[AM05] ordered TiSi₀.₂₅Ge₀.₇₅ [Cm]: density of states N(E) averaged over approximately EF ± 0.4 eV = 0.521 states/eV per atom
[HSE06 hybrid DFT] Au₂Sb [P6₃/mmc]: calculated bandgap = 0.00 eV
[GGA-PBEsol] Y2ScInN4 [Cmmm]: directional harmonic mean hole mass ⟨1/mh*⟩⁻¹ = 0.365 m₀, modulus of rigidity (Hill average) = 116.5 GPa, Young's modulus E in the Hill approximation = 286.7 GPa, polycrystalline Poisson's ratio ν (Hill average) = 0.230, polycrystalline longitudinal sound velocity = 7.322 km s⁻¹
[GGA-PBEsol] GaZnScCa [F-43m]: compression modulus = 59 GPa
[GGA-PBEsol] Ba₄AsBrCl₄ [Cm]: atomic volume = 35.7 Å3/atom
[HSE06 hybrid DFT] Cu₂Mg₂Ba [I4/mmm]: atomic volume = 24.5 Å3/atom
[AK13] ZrN₂O₆F₂ [P-3m1]: average ε∞ = 3.237, isotropically averaged refractive index n(λ → ∞) = 1.799, linear birefringence (e-ray index minus o-ray index) = -0.190
[PET-OMAD-S (machine-learned potential)] AlCuLu [P6₃/mmc]: atomic volume = 17.9 Å3/atom